Calculated properties

* reaction HfCl4* + Si* → HfCl3* + SiCl* on Si-terminated HfSi(210) (axes b < c < a): optB88-vdW//rev-vdW-DF2 (remark: the same calculation in rev-vdW-DF2 missed its lab check; the barrier may be too low, as DFT didn't follow the whole path) activation energy Ea (reference: reactants adsorbed separately) 1.49 eV
* an O vacancy with added N near the interface of amorphous HfO2 on amorphous In2O3, 5.4 Å into the amorphous HfO2 from interface 1: HISS (remark: one site in one model; includes a wider rearrangement of the stack; the same calculation in HSE06 missed its lab check) E(+3/+1) − EV, with EV of amorphous In2O3 2.03 eV, E(+1/-1) − EV, with EV of amorphous In2O3 2.36 eV
* S at the Σ9 (221)[1-10] symmetric tilt grain boundary in fcc Ir, one solute atom per 0.89 nm²: RPBE (remark: only its sign in r2SCAN was checked against measurements) free-surface minus interface segregation energy per solute atom (Rice-Wang, negative = embrittling), with the most stable site on either fracture surface -3.45 eV
* Ni_4 cluster on α-cristobalite SiO2(101) with 4.9 single silanols per nm², lowest form found, unreacted with the surface: rev-vdW-DF2 (remark: the same calculation in r2SCAN+rVV10 missed its lab check; may include a change of the surface itself; rests on an intact structure that is metastable against reacting with the surface; a cluster changed between flat and heaped in this method; the flat form isn't level) cluster binding energy per atom vs. separated adatoms on the surface (positive = bound) 1.08 eV, single-atom removal energy, referenced to an isolated adatom on the surface 1.74 eV, ΔE per atom relative to bulk metal 2.29 eV, energy required to break up into separate 2- and 2-atom clusters on the surface 2.37 eV